rev-vdW-DF2 predicts that the loss of one H atom from adsorbed 2,4-pentanedionate to give CH3C(O)CHC(CH2)O(a) and H(a) on Ru(10-11) (acac: acetylacetonate) (remark: not checked against measurements) has a reaction energy (each species adsorbed separately) of -0.56 eV.

rev-vdW-DF2 on r²SCAN+rVV10 geometries gives one Li atom on suspended single-layer 1H-MoSe2 with two adjacent Se2 double vacancies, each an empty column (remark: the same calculation in r2SCAN+rVV10 missed its lab check) a binding energy (at its deepest site, against the free atom, positive if bound) of 3.00 eV, an energy relative to the free atom (at the transition state for passing through) of -1.59 eV, an energy relative to an adatom on the pristine sheet (at its deepest site) of -1.60 eV and an energy relative to an adatom on the pristine sheet (at the transition state for passing through) of -0.19 eV.

HSE06 on r²SCAN geometries predicts that β-Ga2O3 (C2/m) with Al on 2.5% of the Ga sites (9.5×10²⁰ cm⁻³) (periodic array of neutral dopants, site beside 6 O, at the undoped r2SCAN lattice, site symmetry m, no spin-orbit coupling) (remark: not checked against measurements; another form is close in energy, and other methods may prefer it) has a dopant scattering potential for electrons (rms matrix element times cell volume, between states 0.67 Å⁻¹ apart and 1.19 eV from the band edge) of 26 eV Å³.

r²SCAN on r²SCAN+rVV10 geometries predicts that a surface Si atom (bonded to 4 O; 2.1 Å below the surface's top heavy atom; one of 2 alike) of a-SiO2 (4.1 Si-CH3/nm²) (remark: one small patch, and a learned potential made the glass) has a Bader charge of Si (ground state) of 3.22 e, a Bader charge of Si (with the core hole, counting its charge) of 3.48 e and a range of the initial-state Si 2p3/2 shifts over the like atoms (highest less lowest) of 0.08 eV.

rev-vdW-DF2 predicts that the fragmentation of adsorbed SiClOCH3 into CH3O and SiCl adspecies on Si-terminated TaSi2(10-12) has a O-Si distance in the transition state (breaking bond) of 2.29 Å, a magnitude of the transition state's imaginary frequency (rigid slab) of 102 cm-1, a net Bader charge on the adsorbate in the transition state of -0.90 e and a zero-point correction to the forward barrier of -0.02 eV.

LAK ΔSCF on r²SCAN geometries gives a Zn atom (with a share of the trapped electrons; neighbours O at 1.95, 2.00 and 2.02 Å; nearest metal Zn at 2.62 Å; 1.8 Å from the defect) at an O vacancy (charge 0; the missing O was bonded to 4 Zn; nearest metals Zn at 1.6 Å, Zn at 1.7 Å, Zn at 1.8 Å, Zn at 1.9 Å and Zn at 2.7 Å) in amorphous In-Ga-Zn-O (In:Ga:Zn = 1:3:6) (remark: not checked against measurements; a learned potential made the glass) a core-level Zn 2p binding-energy shift (relative to its element's mean in the defect-free film) of 0.33 eV.

rev-vdW-DF2//r²SCAN+rVV10 gives a neutral C atom on As's site in clean GaAs(111)B-2×2 (1.66 nm² cell) (remark: r2SCAN+rVV10 missed its lab check) a segregation energy from the fifth atomic layer to an adatom's place (negative if favourable) of 0.72 eV, a segregation energy from the fifth atomic layer to the top atomic layer (a site that bears an adatom) (negative if favourable) of 0.11 eV, a segregation energy from the fifth atomic layer to the top atomic layer (a threefold site) (negative if favourable) of 0.59 eV and a segregation energy from the fifth atomic layer to the third atomic layer (negative if favourable) of -0.27 eV.

optB88-vdW//rev-vdW-DF2 predicts that the reaction SiCl3* → SiCl2* + Cl* on Cu(111) (remark: the same calculation in rev-vdW-DF2 missed its lab check) has an activation barrier from the adsorbed reactant of 0.28 eV.